Calculated properties

formula	case	method	remark	computed lowest minority-spin in-gap impurity band centre, E − E_VBM [eV]	computed bottom of the lowest in-gap impurity band (minority spin) above the VBM [eV]	computed E_top − E_VBM of the lowest minority-spin in-gap impurity band [eV]	occupied fraction of the lowest minority-spin defect band inside the band gap [%]	Zn contribution to the lowest impurity band within the band gap, minority-spin channel [%]	share of the lowest minority-spin intragap impurity band carried by the host atoms adjacent to the Zn dopant [%]
4H-SiC (P63mc) doped with 7.6×10²⁰ cm⁻³ Zn (1.56% of the Si sublattice)	neutral dopants periodically arranged on hexagonal sites (4 C neighbors, symmetry 3m), undoped lattice constants from r2SCAN, SOC omitted	HSE06 on r2SCAN geometries	not checked against measurements; another form is close in energy, and other methods may prefer it; the valence band edge is ill-defined	0.36	0.32	0.53	91	18	42